Simulation summary

Within PET-MAD-S 1.6 (machine-learned potential), the neutral H interstitial in indium antimonide-I (supercell of 32 atoms, under antimony-rich conditions) is found to have an E_form of 1.0 eV. Within vdW-DF2, a neutral Ga vacancy defect in beta-gallium(II) sulfide (32-atom supercell at +1% equibiaxial strain parallel to (0001), Ga-rich growth conditions) (remark: doubtful: it includes the strain energy of another functional's geometry) is found to have an E_form of 2.8 eV. A neutral Sn vacancy defect in orthorhombic SnSiO4 (Cmmm) (-1.5% biaxial strain in the (010) plane ({110} in the parent tetragonal cell), 24-atom supercell, referenced to the pure elements) was studied in PET-OMat-S (machine-learned potential), where its E_form equals 8.2 eV. A neutral Se-on-S antisite defect (site 1 of 3) in monoclinic Mg2SSe (Cm) (supercell size: 36 atoms, reference: pure elements) was studied in r²SCAN, where its E_form equals 0.4 eV. Within r²SCAN, the neutral B self-interstitial in monoclinic tungsten monoboride (WB) (C2/c) (supercell of 32 atoms, under boron-rich conditions) (remark: doubtful: it includes the strain energy of another functional's geometry) is found to have an E_form of 5.3 eV. A neutral Ta-on-Nb antisite defect in hexagonal TaNbN2 (P-6m2) (supercell size: 36 atoms, reference: pure elements) was studied in MACE-MPA-0 (machine-learned potential), where its E_form equals -0.1 eV. A neutral F interstitial in diamond cubic Si (Fd-3m) (32-atom cell, from the pure elements) was studied in PBE, where its E_form equals -1.4 eV. A neutral Hf vacancy defect in trigonal HfTiSe4 (P-3m1) (supercell size: 24 atoms, reference: pure elements) was studied in r2SCAN+D3(BJ), where its E_form equals 7.8 eV. The neutral S self-interstitial in tetragonal Zn4SSeTe2 (P-42m) (supercell size: 32 atoms, reference: pure elements) was studied in r²SCAN, where its E_form equals 1.0 eV. Within MACE-MPA-0 (machine-learned potential), the neutral In self-interstitial in orthorhombic In5P2As3 (Imm2) (supercell size: 30 atoms, reference: pure elements) is found to have an E_form of 2.3 eV. A neutral Ta-on-Zr antisite in ZrTaC2 (P4/mmm) (32-atom cell, from the pure elements) was studied in PET-MAD-S 1.6 (machine-learned potential), where its E_form equals 0.5 eV. A neutral Mg-on-Zn antisite defect (site 1 of 2) in trigonal MgZnO2 (P-3m1) (supercell size: 48 atoms, reference: pure elements) was studied in LDA (remark: doubtful: it includes the strain energy of another functional's geometry), where its E_form equals -2.9 eV. Within PET-OMat-S (machine-learned potential), a neutral Sn-on-Si antisite (site 3 of 4) in SnSi4C3Ge2 (P3m1) (30-atom cell, from the pure elements) is found to have an E_form of 0.0 eV. Within rVV10, a neutral Mo vacancy defect (site 1 of 3) in trigonal WMo3SeTe7 (P3m1) (supercell size: 36 atoms, reference: pure elements) is found to have an E_form of 3.0 eV. The neutral H interstitial in rutile iridium oxide (supercell of 24 atoms, under oxygen-rich conditions) was studied in PBEsol, where its E_form equals 0.1 eV. Within PBEsol, a neutral Ge vacancy in SnGeSiN4 (P21/m) (28-atom cell, from the pure elements) (remark: doubtful: it includes the strain energy of another functional's geometry) is found to have an E_form of 9.3 eV. Within PBE, the neutral Li interstitial in rhombohedral WMoS4 (R3m) (supercell size: 24 atoms, reference: pure elements) (remark: doubtful: it includes the strain energy of another functional's geometry) is found to have an E_form of -0.2 eV. A neutral P vacancy defect (site 1 of 2) in monoclinic Nb2AsP (Cc) (supercell size: 32 atoms, reference: pure elements) was studied in r²SCAN, where its E_form equals 4.7 eV. Within PET-OMat-S (machine-learned potential), a neutral Si-on-Ir antisite defect in monoclinic IrPtSi2 (P2_1/m) (supercell size: 32 atoms, reference: pure elements) is found to have an E_form of 2.8 eV. A neutral O vacancy defect (next to 1 W) in tetragonal WMoO6 (P4mm) (supercell size: 32 atoms, reference: pure elements) was studied in r²SCAN, where its E_form equals 3.5 eV. A neutral Ti vacancy (site 1 of 3) in TaTi3Si4 (Pmmm) (32-atom cell, from the pure elements) was studied in PET-OMAD-S (machine-learned potential), where its E_form equals 2.1 eV. Within r²SCAN, a neutral Hf-on-Ti antisite defect in rhombohedral Hf2Zr2TiN5 (R3m) (supercell size: 40 atoms, reference: pure elements) (remark: doubtful) is found to have an E_form of 0.0 eV. A neutral Mg vacancy in rutile MgF2 (P42/mnm) (24-atom cell, Mg-rich) was studied in PBE+D3 (remark: doubtful: it includes the strain energy of another functional's geometry), where its E_form equals 13.4 eV. A neutral Se-on-Ge antisite defect in a sheet of GeSb2Se4 (supercell size: 28 atoms, reference: pure elements) was studied in PBE (remark: doubtful: it includes the strain energy of another functional's geometry), where its E_form equals 1.0 eV.